DFT-r2SCAN predicts that a (110) slab of NbAu (#67) (a half layer of NbAu termination above NbAu) has a work function of 4.33 eV.
DFT-r2SCAN predicts that a (100) slab of Y2MoCrSi2C (#8) (Si termination above Cr) has a work function of 4.40 eV.
DFT-r2SCAN predicts that a (311) slab of C15 HfMo2 (Mo termination above Hf) has a work function of 3.88 eV.
r²SCAN+rVV10 gives a (0001) slab of InGeTe2 (#166) (a half layer of Ge termination above Te) a work function of 4.47 eV.
DFT-r2SCAN predicts that a (110) slab of PdAu4In2 (#65) (Au termination above AuIn) has a work function of 4.61 eV.
DFT-r2SCAN gives the (132) surface of Sr13Rh2 (P-1) (ending in Sr (out of Sr9Rh2) over 2 Sr, Sr8Rh2 (out of Sr9Rh2) and 2 Sr) a work function of 2.47 eV.
DFT-r2SCAN gives a (110) slab of LaZn2Al (#63) (2 Zn termination above Al) a work function of 4.22 eV.
DFT-r2SCAN predicts that a (111) slab of cubic double perovskite Sr2CrReO6 (a half layer of Cr termination above SrO3) has a work function of 2.72 eV.